formula, space group, method, mean atomic volume [A^3/atom]
GaAl2N3, Cm, r2SCAN meta-GGA, 10.7
triclinic V₇S₈, "P-1, No. 2", r2SCAN meta-GGA, 16.2